Simulation summary

formula, symmetry, case, method, remark, result
trigonal Be₂Zn₄SSe₅, P3m1, "Vac_S[0], 48-atom supercell, referenced to the pure elements", optB86b-vdW, doubtful: it includes the strain energy of another functional's geometry, ΔE_f 4.0 eV
IrRh, Pmmn, "(010) surface, 11.4 Å film", MS0, -, density of states within about 0.2 eV of the Fermi energy 1.107 states/eV per atom
monoclinic La₄Pd₄ZnSn₃, Pm, -, DFT (r2SCAN), -, mean interatomic distance between zinc and its 4 nearest neighbouring atoms 2.767 Å; mean interatomic distance between tin and its 4 nearest neighbouring atoms 2.800 Å
tetragonal ScPd₂Ni, P4/mmm, "Pd_Ni[0], 32-atom supercell, referenced to the pure elements", DFT-PBEsol, -, ΔE_f -0.6 eV
ZrPd2Au, I4/mmm, -, hybrid DFT (HSE06), doubtful: it includes the strain energy of another functional's geometry, E_form -0.9 eV/atom
RhPd2Pt6, Immm, -, r2SCAN+SOC, -, density of states within about 0.4 eV of the Fermi energy 1.478 states/eV per atom; mixing enthalpy with respect to I4/mmm RhPt₈ and I4/mmm RhPd₈ -22.45 meV atom⁻¹
Ca2Ir2GaSi, P4mm, -, HSE12, -, density of states within about 0.4 eV of the Fermi energy 0.312 states/eV per atom
orthorhombic In₂Ga₄AlSb₇, Imm2, -, DFT (r2SCAN), -, a-axis lattice constant 4.426 Å; b lattice parameter 31.05 Å; cell length c 6.246 Å
La2Zn4SnGe3, C222, "In substituting for Ge (4-fold site), 1 in 9", DFT (r2SCAN), -, density of states within about 0.4 eV of the Fermi energy 0.353 states/eV per atom
tetragonal La₃Pd₂Si₂N₃, I4/mmm, -, DFT-PBEsol, -, second-order elastic constant C33 312.9 GPa; second-order elastic constant C44 68.41 GPa; polycrystalline Poisson's ratio ν (Hill average) 0.309; aggregate compressional wave velocity V_P 5.602 km s⁻¹; shear sound speed (polycrystalline) 2.942 km s⁻¹; Debye temperature derived from elastic moduli 383.0 K
monoclinic Ta₄Mo₂C₅, C2, -, PET-MAD-S 1.6 (machine-learned potential), -, isotropic shear modulus μ (Hill approximation) 99.59 GPa; VRH Young's modulus 256.8 GPa; maximum zone-centre phonon frequency ω_max of the modelled cell 674.2 1/cm; mixing enthalpy with respect to C2/m Mo₆C₅ and C2/m Ta₆C₅ 7.442 meV atom⁻¹; polycrystalline Poisson's ratio ν (Hill average) 0.289; aggregate compressional wave velocity V_P 5.179 km s⁻¹
rhombohedral YCo₂Zn, R3m, -, DFT-PBEsol, -, E_form -0.1 eV/atom